DFT results

At the PET-OMat-S (machine-learned potential) level, AuMnS₂ [R3̄m, no. 166] shows a G_VRH of 34.94 GPa, a Young's modulus (Voigt–Reuss–Hill average) of 92.15 GPa, an elastic stiffness coefficient c11 of 107.7 GPa, an elastic stiffness coefficient c12 of 33.52 GPa, an elastic stiffness coefficient c13 of 81.20 GPa and an elastic stiffness coefficient c33 of 286.2 GPa.

At the PBEsol level, K₂CdZnAs₂ [P6̄m2, no. 187] shows a G_VRH of 19.43 GPa, a Young's modulus (Voigt–Reuss–Hill average) of 48.17 GPa, an elastic stiffness coefficient c11 of 90.44 GPa, an elastic stiffness coefficient c12 of 38.84 GPa, an elastic stiffness coefficient c13 of 8.89 GPa and an elastic stiffness coefficient c33 of 32.40 GPa.

According to PBEsol, Hg₆SSe₅ [R3, no. 146] has a G_VRH of 14.09 GPa, a Young's modulus (Voigt–Reuss–Hill average) of 38.74 GPa, an elastic stiffness coefficient c11 of 71.75 GPa, an elastic stiffness coefficient c12 of 45.72 GPa, an elastic stiffness coefficient c13 of 36.95 GPa and an elastic stiffness coefficient c33 of 82.88 GPa.

According to PET-OMat-S (machine-learned potential), Cr₃CuZn₄ [Im3̄m, no. 229] has a G_VRH of 46.23 GPa, a Young's modulus (Voigt–Reuss–Hill average) of 119.0 GPa and a highest Γ-point phonon frequency of the simulation cell of 267.2 cm^-1.

At the GFN1-xTB (tight binding) level, AuCu₆ [R3̄m, no. 166] shows a G_VRH of 16.44 GPa, a Young's modulus (Voigt–Reuss–Hill average) of 46.12 GPa, an elastic stiffness coefficient c11 of 99.14 GPa, an elastic stiffness coefficient c12 of 67.08 GPa, an elastic stiffness coefficient c13 of 66.03 GPa and an elastic stiffness coefficient c33 of 111.2 GPa.

According to PET-MAD-S 1.6 (machine-learned potential), PtInSn [F4̄3m, no. 216] has a G_VRH of 28.73 GPa, a Young's modulus (Voigt–Reuss–Hill average) of 77.49 GPa, an elastic stiffness coefficient c11 of 121.1 GPa, an elastic stiffness coefficient c12 of 67.28 GPa, an elastic stiffness coefficient c44 of 30.03 GPa and a ν_VRH of 0.348.

According to PET-OMAD-S (machine-learned potential), Ge₂SnN₄ [R3m, no. 160] has a G_VRH of 133.8 GPa, a Young's modulus (Voigt–Reuss–Hill average) of 328.0 GPa, an elastic stiffness coefficient c11 of 409.4 GPa, an elastic stiffness coefficient c12 of 109.2 GPa, an elastic stiffness coefficient c13 of 83.24 GPa and an elastic stiffness coefficient c33 of 426.2 GPa.

At the PBE level, SrWO₄ [I4₁/amd, no. 141] shows a G_VRH of 22.08 GPa, a Young's modulus (Voigt–Reuss–Hill average) of 58.93 GPa, an elastic stiffness coefficient c11 of 112.5 GPa, an elastic stiffness coefficient c12 of 19.60 GPa and an elastic stiffness coefficient c13 of 35.95 GPa.